{"compound": "HfZrO4", "space_group": "Pc", "system": "pair made of Si substituting for Hf and a missing Hf atom, ordered alloy", "method": "HSE06", "remark": "the host may rearrange around Si_Hf–v_Hf(0); v_Hf(0) can rearrange into a lower defect; the host may rearrange around v_Hf(0); v_Hf can rearrange into a lower defect", "binding energy of the complex for neutral pair from neutral constituents (isolated defects minus complex) [eV]": 1.26}
{"compound": "beta-Ga2O3", "space_group": "C2/m", "system": "pair made of C substituting for O and Mg substituting for Ga", "method": "r²SCAN", "binding energy of the complex for (C(O)–Mg(Ga))^•• from C(O)^••• + Mg(Ga)′ (isolated defects minus complex) [eV]": 1.12, "binding energy of the complex for (C(O)–Mg(Ga))^× from C(O)^• + Mg(Ga)′ (isolated defects minus complex) [eV]": 0.37, "binding energy of the complex for (C(O)–Mg(Ga))′ from C(O)^× + Mg(Ga)′ (isolated defects minus complex) [eV]": -1.02, "binding energy of the complex for (C(O)–Mg(Ga))′′ from C(O)′ + Mg(Ga)′ (isolated defects minus complex) [eV]": -1.23}
{"compound": "o-HfO2", "space_group": "Pca21", "system": "pair made of Mg substituting for Hf and Sc substituting for Hf", "method": "PBE0", "remark": "the host may rearrange around Mg_Hf–Sc_Hf(+1); the host may rearrange around Mg_Hf(+1)", "binding energy of the complex for (Mg(Hf)–Sc(Hf))^• from Mg(Hf)^• + Sc(Hf)^× (isolated defects minus complex) [eV]": 0.72}
{"compound": "InGaZnO4", "space_group": "P2/m", "system": "pair made of Al substituting for Ga and a missing Ga atom, ordered alloy", "method": "PBE0", "remark": "Al_Ga–v_Ga can rearrange into a lower defect; v_Ga(-2) can rearrange into a lower defect; v_Ga can rearrange into a lower defect", "binding energy of the complex for (Al(Ga)–v(Ga))′′ from Al(Ga)^× + v(Ga)′′ (isolated defects minus complex) [eV]": 0.10}
{"compound": "bixbyite In2O3", "space_group": "Ia-3", "system": "Si on In's site next to Zn on In's site", "method": "HSE06", "binding energy of the complex for (Si(In)–Zn(In))^• from Si(In)^• + Zn(In)^× (isolated defects minus complex) [eV]": 0.74, "binding energy of the complex for (Si(In)–Zn(In))^× from Si(In)^• + Zn(In)′ (isolated defects minus complex) [eV]": 0.60}
{"compound": "alpha-quartz SiO2", "space_group": "P3221", "system": "Al on Si's site next to C on Si's site", "method": "HSE06", "remark": "some electrons of C_Si(-2) may be the host's own; the host may rearrange around C_Si(-2)", "binding energy of the complex for Fermi energy at the conduction band edge (isolated defects minus complex) [eV]": 0.10}
{"compound": "monoclinic ZrO2", "system": "pair made of Mg substituting for Zr and Sr substituting for Zr", "method": "HSE06", "remark": "the host may rearrange around Mg_Zr–Sr_Zr(0); the host may rearrange around Sr_Zr(0)", "binding energy of the complex for (Mg(Zr)–Sr(Zr))^× from Mg(Zr)^× + Sr(Zr)^× (isolated defects minus complex) [eV]": 0.92}
{"compound": "4H-SiC", "system": "pair made of P substituting for Si and a missing Si atom", "method": "HSE06", "remark": "P_Si–v_Si(+1) can rearrange into a lower defect; P_Si–v_Si can rearrange into a lower defect; v_Si can rearrange into a lower defect", "binding energy of the complex for (P(Si)–v(Si))^• from P(Si)^• + v(Si)^× (isolated defects minus complex) [eV]": 0.11}
{"compound": "alpha-Al2O3", "space_group": "R-3c", "system": "pair made of C substituting for Al and N substituting for O", "method": "r²SCAN", "remark": "C_Al–N_O(-4) has rearranged away from the named sites; C_Al–N_O(-4) may not be converged; the host may rearrange around C_Al–N_O(-4); the host may rearrange around C_Al(-3)", "binding energy of the complex for (C(Al)–N(O))′′′′ from C(Al)′′′ + N(O)′ (isolated defects minus complex) [eV]": -0.55}
{"compound": "cubic Y2O3", "space_group": "Ia-3", "system": "Hf on Y's site next to a vacancy of O", "method": "HSE06", "binding energy of the complex for Fermi level at the host's own trapped hole's level (isolated defects minus complex) [eV]": -0.45, "binding energy of the complex for Fermi energy at mid-gap (isolated defects minus complex) [eV]": -0.45, "binding energy of the complex for Fermi energy at the conduction band edge (isolated defects minus complex) [eV]": 0.19, "binding energy of the complex for neutral pair from neutral constituents (isolated defects minus complex) [eV]": 0.24}
{"compound": "Si", "system": "pair made of a Pt substitutional and a Se substitutional", "method": "HSE06", "binding energy of the complex for (Pt(Si)–Se(Si))^•• from Pt(Si)^× + Se(Si)^•• (isolated defects minus complex) [eV]": 1.08, "binding energy of the complex for (Pt(Si)–Se(Si))^• from Pt(Si)^× + Se(Si)^• (isolated defects minus complex) [eV]": 1.31, "binding energy of the complex for (Pt(Si)–Se(Si))^× from Pt(Si)′ + Se(Si)^• (isolated defects minus complex) [eV]": 1.45}
{"compound": "zircon (ZrSiO4)", "system": "pair made of F substituting for O and interstitial H", "method": "r²SCAN", "binding energy of the complex for (F(O)–H(i))^•• from F(O)^• + H(i)^• (isolated defects minus complex) [eV]": -0.24, "binding energy of the complex for (F(O)–H(i))^× from F(O)^• + H(i)′ (isolated defects minus complex) [eV]": 1.32, "binding energy of the complex for (F(O)–H(i))′ from F(O)^× + H(i)′ (isolated defects minus complex) [eV]": 1.14}
{"compound": "zincblende SiGe", "space_group": "F-43m", "system": "pair made of a missing Ge atom and interstitial H, ordered alloy", "method": "HSE06", "remark": "v_Ge–H_i(-1) can rearrange into a lower defect; v_Ge(-1) can rearrange into a lower defect", "binding energy of the complex for Fermi energy at mid-gap (isolated defects minus complex) [eV]": 2.28}
{"compound": "2H-WSe2", "system": "pair made of interstitial H and interstitial H", "method": "r²SCAN", "binding energy of the complex for (H(i)–H(i))^•• from H(i)^• + H(i)^• (isolated defects minus complex) [eV]": -0.34, "binding energy of the complex for (H(i)–H(i))^× from H(i)^× + H(i)^× (isolated defects minus complex) [eV]": 1.77}
{"compound": "cubic Sc2O3", "system": "pair made of Zr substituting for Sc and a missing Sc atom", "method": "PBE0", "binding energy of the complex for (Zr(Sc)–v(Sc))′′ from Zr(Sc)^• + v(Sc)′′′ (isolated defects minus complex) [eV]": 1.00}
{"compound": "ZnTe", "system": "pair made of P substituting for Te and a missing Zn atom", "method": "HSE06", "remark": "P_Te–v_Zn can rearrange into a lower defect", "binding energy of the complex for Fermi energy at mid-gap (isolated defects minus complex) [eV]": -0.85, "binding energy of the complex for Fermi energy at the conduction band edge (isolated defects minus complex) [eV]": -1.39, "binding energy of the complex for neutral pair from neutral constituents (isolated defects minus complex) [eV]": 0.38}
{"compound": "zincblende BN", "system": "pair made of Be substituting for B and a missing B atom", "method": "r²SCAN", "remark": "Be_B–v_B(-4) may not be converged; Be_B–v_B can rearrange into a lower defect; v_B(-3) may not be converged", "binding energy of the complex for (Be(B)–v(B))′′′′ from Be(B)′ + v(B)′′′ (isolated defects minus complex) [eV]": -2.28}
{"compound": "GaAs", "system": "pair made of Be substituting for Ga and Te substituting for As", "method": "HSE06", "binding energy of the complex for (Be(Ga)–Te(As))^× from Be(Ga)′ + Te(As)^• (isolated defects minus complex) [eV]": 0.48}